First-principles data

β-Si3N4(0001) with 6.0 NH2 and 6.0 NH per nm², reaction N-H* + Ti(OMe)4 → N-Ti(OMe)3* + MeOH (first ligand exchange), 1.50 nm² cell; r2SCAN+rVV10; E_HOMO − E_vac of the slab before the reaction step: -4.24 eV; E_LUMO of the slab vs. vacuum (before the step): -0.54 eV; outward dipole moment of the cell at the transition state relative to the unreacted surface: -0.04 e Å
BN [#216], primary N recoil, primary knock-on atom with 4 bonds to B, initial velocity along [0.32 -0.48 1], 26° from head-on with a bonded neighbor, aimed 0.6 Å wide of the N atom 4.4 Å ahead, 184-atom system at 0 K; r2SCAN molecular dynamics; largest single-atom E_kin excluding the struck atom, following a recoil of 11.9 eV: 2.9 eV; largest single-atom E_kin excluding the struck atom, following a recoil of 17.2 eV: 4.5 eV; largest single-atom E_kin excluding the struck atom, following a recoil of 24.8 eV: 6.6 eV; largest single-atom E_kin excluding the struck atom, following a recoil of 29.7 eV: 7.9 eV; largest single-atom E_kin excluding the struck atom, following a recoil of 35.7 eV: 9.5 eV; largest single-atom E_kin excluding the struck atom, following a recoil of 42.8 eV: 11.0 eV